Simulation summary

Within HSE06 on r²SCAN geometries, an In atom (bonded to 5 O at 2.08 to 2.24 Å) in a-InGaZnO₄ (cooling rate 3 K/ps) (no defects, quench #1) (remark: such values missed their lab check, which had only other elements; a learned potential made the glass) is found to have a quadrupole coupling C_Q of ¹¹⁵In of 425 MHz.